Calculated properties

Calculations on NO₃Br in P2₁2₁2₁ with r²SCAN+rVV10 yield a single-crystal elastic constant C11 of 14.0 GPa, a single-crystal elastic constant C12 of 14.0 GPa, a single-crystal elastic constant C13 of 8.4 GPa, a single-crystal elastic constant C22 of 18.2 GPa, a single-crystal elastic constant C23 of 1.9 GPa and a single-crystal elastic constant C33 of 70.1 GPa.
With r²SCAN+rVV10, we obtain for the manganese titanium telluride MnTiTe₄ in P3̄m1 a single-crystal elastic constant C11 of 76.3 GPa, a single-crystal elastic constant C12 of 18.9 GPa, a single-crystal elastic constant C13 of 20.4 GPa, a single-crystal elastic constant C33 of 30.2 GPa, a single-crystal elastic constant C44 of 10.3 GPa and a single-crystal elastic constant C14 of -5.5 GPa.
With r2SCAN, we obtain for the magnesium tin nitride Mg₄SnN₄ in P1̄ a single-crystal elastic constant C11 of 226 GPa, a single-crystal elastic constant C12 of 51.8 GPa, a single-crystal elastic constant C13 of 72.5 GPa, a single-crystal elastic constant C22 of 239 GPa, a single-crystal elastic constant C23 of 57.7 GPa and a single-crystal elastic constant C33 of 243 GPa.
With r²SCAN+rVV10, we obtain for La₄SnPS₂ in P2/m a single-crystal elastic constant C11 of 115 GPa, a single-crystal elastic constant C12 of 39.1 GPa, a single-crystal elastic constant C13 of 50.2 GPa, a single-crystal elastic constant C22 of 116 GPa, a single-crystal elastic constant C23 of 54.9 GPa and a single-crystal elastic constant C33 of 108 GPa.
With r²SCAN+rVV10, we obtain for the barium calcium silver antimonide Ba₂CaAg₃Sb₄ in P4̄m2 a single-crystal elastic constant C11 of 79.0 GPa, a single-crystal elastic constant C12 of 40.2 GPa, a single-crystal elastic constant C13 of 36.0 GPa, a single-crystal elastic constant C33 of 80.4 GPa, a single-crystal elastic constant C44 of 27.4 GPa and a single-crystal elastic constant C66 of 20.5 GPa.
Calculations on GaSeS in P1 with r²SCAN+rVV10 yield a single-crystal elastic constant C44 of 28.2 GPa, a single-crystal elastic constant C55 of 19.2 GPa, a single-crystal elastic constant C66 of 15.1 GPa, a single-crystal elastic constant C14 of -6.1 GPa, a single-crystal elastic constant C15 of -4.8 GPa and a single-crystal elastic constant C16 of -2.2 GPa.
Calculations on Ta2VO6 in C2/m with r²SCAN+U yield a single-crystal elastic constant C11 of 202 GPa, a single-crystal elastic constant C12 of 82.3 GPa, a single-crystal elastic constant C13 of 88.9 GPa, a single-crystal elastic constant C22 of 304 GPa, a single-crystal elastic constant C23 of 53.2 GPa and a single-crystal elastic constant C33 of 171 GPa.
Calculations on Y₆GaP₂S₃ in C2/m with r2SCAN yield a single-crystal elastic constant C44 of 82.9 GPa, a single-crystal elastic constant C55 of 48.8 GPa, a single-crystal elastic constant C66 of 45.2 GPa, a single-crystal elastic constant C15 of 15.4 GPa, a single-crystal elastic constant C25 of -9.3 GPa and a single-crystal elastic constant C35 of -6.6 GPa.
Calculations on LaRuPd2Al4 in R-3m with r2SCAN yield a single-crystal elastic constant C11 of 224 GPa, a single-crystal elastic constant C12 of 81.2 GPa, a single-crystal elastic constant C13 of 55.7 GPa, a single-crystal elastic constant C33 of 139 GPa, a single-crystal elastic constant C44 of 61.4 GPa and a single-crystal elastic constant C14 of -21.9 GPa.
With r2SCAN, we obtain for Ba3Pd2Zn2 in Immm a single-crystal elastic constant C11 of 52.9 GPa, a single-crystal elastic constant C12 of 21.0 GPa, a single-crystal elastic constant C13 of 22.3 GPa, a single-crystal elastic constant C22 of 49.3 GPa, a single-crystal elastic constant C23 of 22.0 GPa and a single-crystal elastic constant C33 of 30.2 GPa.
With r2SCAN, we obtain for YMo2B6 in Immm a single-crystal elastic constant C44 of 179 GPa, a single-crystal elastic constant C55 of 185 GPa and a single-crystal elastic constant C66 of 207 GPa.
Calculations on the calcium indium vanadium oxide Ca₂InVO₆ in P2₁/c with r2SCAN yield a single-crystal elastic constant C46 of -6.0 GPa.
With r2SCAN, we obtain for CaMg₃Rh intermetallic in P2₁/m (remark: elastically unstable) a single-crystal elastic constant C44 of 2.5 GPa, a single-crystal elastic constant C55 of 18.4 GPa, a single-crystal elastic constant C66 of 18.6 GPa, a single-crystal elastic constant C15 of 6.4 GPa, a single-crystal elastic constant C25 of 1.5 GPa and a single-crystal elastic constant C35 of -6.8 GPa.
With r²SCAN+U, we obtain for the calcium cobalt iridium oxide Ca₂CoIrO₆ in P2₁/c a single-crystal elastic constant C11 of 222 GPa, a single-crystal elastic constant C12 of 115 GPa, a single-crystal elastic constant C13 of 105 GPa, a single-crystal elastic constant C22 of 234 GPa, a single-crystal elastic constant C23 of 115 GPa and a single-crystal elastic constant C33 of 237 GPa.
With r2SCAN, we obtain for SrSi in Cmcm a single-crystal elastic constant C11 of 93.0 GPa, a single-crystal elastic constant C12 of 24.9 GPa, a single-crystal elastic constant C13 of 23.9 GPa, a single-crystal elastic constant C22 of 74.3 GPa, a single-crystal elastic constant C23 of 16.5 GPa and a single-crystal elastic constant C33 of 114 GPa.
Calculations on Sr₁₂P₅N₂ in C2/m with r²SCAN+rVV10 yield a single-crystal elastic constant C46 of 2.7 GPa.
With r2SCAN, we obtain for Ca₃La₃Au₄ intermetallic in Amm2 a single-crystal elastic constant C44 of 4.4 GPa, a single-crystal elastic constant C55 of 17.5 GPa and a single-crystal elastic constant C66 of 18.8 GPa.
Calculations on Ba₃Au₄ intermetallic in Immm with r2SCAN yield a single-crystal elastic constant C11 of 55.4 GPa, a single-crystal elastic constant C12 of 30.3 GPa, a single-crystal elastic constant C13 of 22.6 GPa, a single-crystal elastic constant C22 of 60.2 GPa, a single-crystal elastic constant C23 of 29.7 GPa and a single-crystal elastic constant C33 of 60.0 GPa.
Calculations on the rubidium thulium sulfide RbTmS₂ in R3̄m with r²SCAN+rVV10 yield a single-crystal elastic constant C11 of 100 GPa, a single-crystal elastic constant C12 of 26.5 GPa, a single-crystal elastic constant C13 of 28.9 GPa, a single-crystal elastic constant C33 of 93.7 GPa, a single-crystal elastic constant C44 of 32.2 GPa and a single-crystal elastic constant C14 of 12.2 GPa.
With r2SCAN, we obtain for SrSc₃(BO₃)₄ in R32 a single-crystal elastic constant C11 of 266 GPa, a single-crystal elastic constant C12 of 134 GPa, a single-crystal elastic constant C13 of 94.9 GPa, a single-crystal elastic constant C33 of 149 GPa, a single-crystal elastic constant C44 of 45.1 GPa and a single-crystal elastic constant C14 of 28.5 GPa.
With r2SCAN, we obtain for Hf2CoP in P21/m a single-crystal elastic constant C44 of 118 GPa, a single-crystal elastic constant C55 of 93.4 GPa, a single-crystal elastic constant C66 of 119 GPa, a single-crystal elastic constant C15 of -6.3 GPa, a single-crystal elastic constant C25 of -0.6 GPa and a single-crystal elastic constant C35 of -15.9 GPa.
Calculations on BaMg₇Zn₅ intermetallic in Imm2 with r2SCAN yield a single-crystal elastic constant C44 of 34.0 GPa, a single-crystal elastic constant C55 of 28.7 GPa and a single-crystal elastic constant C66 of 24.0 GPa.
Calculations on MgGeN₂ in Cm with r2SCAN yield a single-crystal elastic constant C11 of 331 GPa, a single-crystal elastic constant C12 of 45.9 GPa, a single-crystal elastic constant C13 of 105 GPa, a single-crystal elastic constant C22 of 335 GPa, a single-crystal elastic constant C23 of 94.9 GPa and a single-crystal elastic constant C33 of 276 GPa.
Calculations on the manganese thorium selenide MnThSe₃ in Cmcm with r2SCAN yield a single-crystal elastic constant C44 of 33.2 GPa, a single-crystal elastic constant C55 of 38.3 GPa and a single-crystal elastic constant C66 of 29.7 GPa.